Computed values

We ran DFT-r2SCAN on an In atom (bonded to 4 O; 3.59 Å from the defect) at interstitial H (charge -1; as H on metal; nearest metals In at 1.8 Å, Zn at 1.9 Å, Ga at 2.7 Å, Zn at 2.8 Å and In at 3.6 Å) in In-Ga-Zn oxide (amorphous, 2:1:2 metal atomic ratio) (remark: not checked against measurements; a learned potential made the glass; usually not the lowest form at this charge; includes a lasting rearrangement of the glass; without the cell's charged background, about 0.2 eV higher per unit of positive charge; with the core hole its sign may differ) and found that its initial-state ΔBE(In 1s) vs. the In mean in the defect-free film is 0.17 eV and its initial-state In 1s core-level shift (CLS) from the same atom's binding energy in the pristine structure is 0.08 eV. We ran G0W0@ωB97X-D3(BJ)//ωB97X-D3(BJ) on gaseous Si(nPr)Cl2 (name: dichloro(propyl)silicon) (remark: not checked against measurements) and found that its ionisation energy of occupied level 13, counted from the highest, degenerate levels grouped is 14.5 eV, its ionisation energy of occupied level 14, counted from the highest, degenerate levels grouped is 15.0 eV, its ionisation energy of occupied level 15, counted from the highest, degenerate levels grouped is 16.4 eV, its ionisation energy of occupied level 16, counted from the highest, degenerate levels grouped is 16.7 eV, its ionisation energy of occupied level 17, counted from the highest, degenerate levels grouped is 17.2 eV and its ionisation energy of occupied level 18, counted from the highest, degenerate levels grouped is 20.0 eV. We ran r²SCAN+rVV10 on the reaction Ta(NMe2)5 → Ta(NMe2)4* + NMe2* (dissociative adsorption) on SiO2(0001) (α-quartz, bare, siloxane termination) (simulation box cross-sectional area: 1.44 nm2) (remark: another bond may react more easily; may be largely strain) and found that its product-state change in the outward cell dipole, referenced to the surface before the step is 0.71 e Å. We ran harmonic transition-state theory on r²SCAN+rVV10//rev-vdW-DF2 on the reaction CH3CCCHCCHCH* → CHCHCCHC* + CH3C* on Co/Si-terminated CoSi2(110) (remark: the same calculation in rev-vdW-DF2 missed its lab check on barriers) and found that its decadic logarithm of the forward rate coefficient in s⁻¹ at 200 °C is 0.3, its decadic logarithm of the forward rate coefficient in s⁻¹ at 300 °C is 2.4, its decadic logarithm of the forward rate coefficient in s⁻¹ at 400 °C is 3.8 and its lg(k_rev/s⁻¹) at 300 °C, site-normalised, unit coverages is 1.2.